{"compound": "CaPbSn2O6", "space_group": "No. 123", "method": "DFT-PBEsol", "remark": "doubtful", "direction-averaged hole mass m_h (harmonic mean) [m₀]": 1.710}
{"compound": "Fr4Mg2TeSe3", "space_group": "Cm", "method": "DFT-PBEsol", "direction-averaged hole mass m_h (harmonic mean) [m₀]": 1.200}
{"compound": "NaBrF6", "space_group": "R-3m", "method": "optB88-vdW", "direction-averaged hole mass m_h (harmonic mean) [m₀]": 3.748, "elastic constant C11 [GPa]": 55.76, "elastic constant C12 [GPa]": 24.80, "elastic constant C13 [GPa]": 13.90, "elastic constant C33 [GPa]": 63.84}
{"compound": "AlSeCl7", "space_group": "No. 1", "method": "SG4", "remark": "doubtful", "direction-averaged hole mass m_h (harmonic mean) [m₀]": 6.055}
{"compound": "Cs5AuO2Te", "space_group": "P4/mmm", "system": "-0.75% uniaxial strain along [001]", "method": "SCAN+rVV10", "remark": "doubtful", "direction-averaged hole mass m_h (harmonic mean) [m₀]": 1.904}
{"compound": "cristobalite-type germania", "space_group": "No. 92", "method": "WC", "direction-averaged hole mass m_h (harmonic mean) [m₀]": 2.743}
{"compound": "Ga2O3", "space_group": "Cmcm", "system": "on the lattice of Al2O3", "method": "DFT (r2SCAN)", "direction-averaged hole mass m_h (harmonic mean) [m₀]": 1.443}
{"compound": "magnesium metagermanate", "space_group": "No. 11", "system": "-1.5% strain applied along the [010] axis", "method": "rev-vdW-DF2", "direction-averaged hole mass m_h (harmonic mean) [m₀]": 3.662, "E(ε) − E(0) [meV/atom]": 2.574, "applied uniaxial stress (σ > 0 for tension) [GPa]": -4.238}
{"compound": "SrPdP6", "space_group": "C2/m", "method": "GLLB-SC", "remark": "doubtful", "direction-averaged hole mass m_h (harmonic mean) [m₀]": 0.280}
{"compound": "wurtzite magnesium telluride", "system": "uniaxially strained by -4.5% along [11-20], zero transverse strain", "method": "DFT-PBEsol", "direction-averaged hole mass m_h (harmonic mean) [m₀]": 0.480, "E(ε) − E(0) [meV/atom]": 11.73, "applied uniaxial stress (σ > 0 for tension) [GPa]": -2.540}
{"compound": "K2PbGe2Te4", "space_group": "No. 12", "method": "DFT (r2SCAN)", "remark": "doubtful", "direction-averaged hole mass m_h (harmonic mean) [m₀]": 0.317}
{"compound": "B2PAs", "space_group": "No. 122", "system": "-0.8% strain applied along the [001] axis", "method": "r2SCAN+rVV10", "direction-averaged hole mass m_h (harmonic mean) [m₀]": 0.253, "E(ε) − E(0) [meV/atom]": 0.784, "applied uniaxial stress (σ > 0 for tension) [GPa]": -2.390}
{"compound": "Sr4PBiS", "space_group": "No. 107", "system": "at 3 gigapascals", "method": "GLLB-SC", "direction-averaged hole mass m_h (harmonic mean) [m₀]": 0.626}
{"compound": "calcium thiosilicate", "space_group": "No. 11", "method": "MS-B86bl", "direction-averaged hole mass m_h (harmonic mean) [m₀]": 0.899}
{"compound": "SrTiP2O8", "space_group": "No. 164", "method": "DFT (r2SCAN)", "direction-averaged hole mass m_h (harmonic mean) [m₀]": 1.962}
{"compound": "Fr2TeCl6", "space_group": "No. 225", "system": "biaxially strained by +1.6% in the (110) plane", "method": "DFT-PBEsol", "remark": "doubtful", "direction-averaged hole mass m_h (harmonic mean) [m₀]": 2.267}